crystal & symmetry & system & theory & calculated band gap Eg [eV] & experiment \\
\hline
AlB2-type hafnium diboride & - & -1.5% uniaxial strain parallel to [0001] & WC & 0.00 & unstrained HfB2 (P6/mmm): band gap 0 eV (a metal, no gap) \\
ordered In₀.₂₅Al₀.₅Ga₀.₂₅P₀.₂₅As₀.₇₅ & Pm, monoclinic & (001) plane strained biaxially by +0.5% & HSE06@PBE & 1.80 & - \\